Simulation summary

HSE06 hybrid DFT gives La1 O1 Y3 (P4/mmm) (remark: doubtful: the cell and its end members may not have kept one structure) an E_mix (ref. La4O and Y4O, both Pm-3m) of -51.46 meV atom⁻¹.

MACE-MPA-0 (machine-learned potential) predicts that Ni1 Pt1 Ru1 Ta1 (Pmmm) has an E_form of -0.5 eV/atom.

HSE06 hybrid DFT gives Br2 Cl2 Ge1 In2 (Immm) a calculated Eg (direct) of 2.524 eV.

r2SCAN meta-GGA predicts that Hg3S2Se (Cmc21) (on the lattice of Cd3S2Se) has a calculated band-gap energy of 0.0 eV.

DFT (PBEsol) gives Fe1 Ru1 Sn1 Zr1 (F-43m) (uniaxial ε_[110] = +2.4%, ε⊥ = 0) (remark: without LO-TO splitting) an ω_max(Γ) of 219 cm⁻¹.

r2SCAN meta-GGA predicts that Pd7Co (Fm-3m) has an average volume per atom of 15 Å^3/atom.

r2SCAN meta-GGA gives Al1 As4 Ga1 In4 P2 (Cm) ((001)-plane biaxial strain: +1.5%) a calculated Eg (direct) of 0.413 eV.

optB86b-vdW predicts that Mn1 Os1 Si4 (P4/mmm) has a calculated band-gap energy of 0.0 eV.

r2SCAN-L gives tricopper silicide (Pmmm) (remark: doubtful: it includes the strain energy of another functional's geometry) an E_form of 0.1 eV/atom. Measurements on Cu3Si (phase not stated) find a formation enthalpy of -13.6 kJ/mol.

GW (G₀W₀@r2SCAN) gives Hf1 S6 Se2 Sn3 (R-3m) a calculated Eg (direct) of 1.584 eV.

DFT (PBEsol) predicts that Al1 Ir2 Ti1 Y1 (I-4m2) has a calculated band-gap energy of 0.0 eV.

HSE06 hybrid DFT predicts that Cd1 K2 S4 Sn1 (C2) (remark: without LO-TO splitting) has an ω_max(Γ) of 357 cm⁻¹.

r2SCAN meta-GGA predicts that Be2 Cd1 S2 Se2 Zn1 (C2) has an average volume per atom of 20 Å^3/atom.

DFT (PBEsol) predicts that Ge2 Hf1 Zr1 (R-3m) has a compression modulus of 122 GPa.

r2SCAN meta-GGA gives monoclinic scandia (ε_[001] = +0.75%, uniaxial) a static εr of 23. In experiments on unstrained Sc2O3 (phase not stated), the static permittivity is 14 (single crystal, 298 K, 50 Hz to 50 kHz).

DFT-LDA predicts that Bi2 Cl1 I1 Se2 (Cm) has an average volume per atom of 31 Å^3/atom.

PET-OMat-S (machine-learned potential) gives S2 Se1 Te2 Zn5 (Cm) an average volume per atom of 24 Å^3/atom.

HSE06 hybrid DFT predicts that Hg3 Mg1 Ni1 Rh1 (C2/m) (under an applied pressure of 12 GPa) has a min. optical phonon freq. at Γ (imag. as negative) of -26.92 cm⁻¹.

r2SCAN-L gives Al1 In1 N2 (R-3m) (under an applied pressure of 5 GPa) a calculated band-gap energy of 2.4 eV. In the lab, Al0.5In0.5N (alloy, wurtzite, P63mc) shows an optical gap of 2.56 eV (film, sputtered on sapphire, degenerate n-type 10^20-10^21 cm-3, Burstein-Moss shifted).

LAK predicts that CrB-type zirconium monosilicide ((010)-plane biaxial strain: +1%) has a D(E) averaged from about 0.2 eV below to about 0.2 eV above EF of 0.275 states/eV per atom.

SevenNet-0+D3(BJ) (machine-learned potential) predicts that SnBr2I2 (C2/c) (at 1.5 GPa) has a min. optical phonon freq. at Γ (imag. as negative) of 20.91 cm⁻¹.

vdW-DF-cx predicts that Au1 Sb1 Sn1 (P3m1) has a D(E) averaged from about 0.2 eV below to about 0.2 eV above EF of 0.458 states/eV per atom, a Fermi-surface average of vF of 10.99 10⁵ m/s, a Hill shear modulus of 16.06 GPa, an E_Hill of 44.73 GPa, a C11 of 88.72 GPa and a C12 of 48.80 GPa.

HISS predicts that Fe1 Ge1 Pd1 Rh1 (F-43m) (remark: doubtful: the run may have ended in a false, metastable or unconverged electronic or spin state) has a min. optical phonon freq. at Γ (imag. as negative) of -296.4 cm⁻¹.

r2SCAN meta-GGA predicts that Al2 Ga1 N3 (P3m1) (ε_[0001] = -2%, uniaxial) has an average volume per atom of 11 Å^3/atom.